PBEsol gives LiInOTe (Pmm2) (-2.25% (001) biaxial strain, out-of-plane dimension fixed) a density of states within about 0.2 eV of the Fermi level of 0.256 states/eV per atom, a mean Fermi velocity of 4.943 10⁵ m/s, an energy relative to the unstrained cell of 7.345 meV/atom and a mean in-plane stress, positive in tension of -2.586 GPa.

SevenNet-0 (machine-learned potential) gives Cu6AlSn (Pmm2) a bulk modulus of 119 GPa.

PBE+U predicts that a two-dimensional structure of CdMnCl4 (in-plane uniaxial ε = -2%, ⊥ shortest lattice translation) has a net magnetic moment of 0.83 μB per atom.

LDA predicts that a two-dimensional structure of Zr2SSe3 has an electron affinity of 5.41 eV.

SevenNet-l3i5 (machine-learned potential) gives TiRuO3 (Cc) a lowest optical phonon at the zone centre (negative if imaginary) of 70.10 cm⁻¹.

PET-OMat-S (machine-learned potential) predicts that Zn2SSe (P3m1) (uniaxially strained by +0.75% along [11-20]) has an energy relative to the unstrained cell of 0.319 meV/atom and a uniaxial stress, positive in tension of 0.605 GPa.

revPBE gives Ca2MgPbGe2 (P-4m2) a volume of 29.8 Å³ per atom.

PBEsol gives WReO6 (P4/mmm) (pressurized to 4 GPa) a lattice constant a of 3.768 Å, a lattice constant c of 7.538 Å, a density of 7.232 g/cm³, a mean distance to the nearest neighbour of 1.877 Å, a shortest distance from W to its first shell of neighbours of 1.884 Å and a longest distance from W to its first shell of neighbours of 1.904 Å.

PBE+U gives Sr2La2Cr4O11 (Cmmm) a volume of 12.8 Å³ per atom.

GFN1-xTB (tight binding) gives GeSi3 (Cm) (uniaxially strained by +0.75% along [100]) a calculated smallest direct gap of 0.604 eV.

non-SCC DFTB (tight binding) gives alpha-quartz SiO2 (P3221) (-0.5% biaxial strain in the (0001) plane) an energy relative to the unstrained cell of 0.147 meV/atom and a mean in-plane stress, positive in tension of -0.389 GPa.

TPSS gives Sn3Ge (P3m1) a formation energy of 0.05 eV per atom.